Calculated properties

HSE06+D3 predicts that Pb2(BO3)I (space group P321) has an enthalpy of formation of -1.59 eV per atom.
r2SCAN+rVV10 gives CsBePS4 (space group I-4) an enthalpy of formation of -0.97 eV per atom.
r²SCAN gives the rhodium thallium antimonide Rh6TlSb4 (space group P-6m2) an enthalpy of formation of -0.36 eV per atom.
r2SCAN+U predicts that the strontium copper iron oxide Sr2CuFeO5 (space group Pmmm) has an enthalpy of formation of -2.14 eV per atom.
r2SCAN+rVV10 gives the Ca-Ru-Pd compound Ca2RuPd (space group Fm-3m) an enthalpy of formation of 0.02 eV per atom.
r²SCAN predicts that the barium actinium palladium phosphide BaAcPd2P2 (space group P21) has an enthalpy of formation of -1.17 eV per atom.
r²SCAN gives the strontium platinum phosphide SrPtP (space group I41md) an enthalpy of formation of -1.23 eV per atom.
r2SCAN+rVV10 gives Sr2(O2)Cl2 (space group C2/m) an enthalpy of formation of -2.45 eV per atom.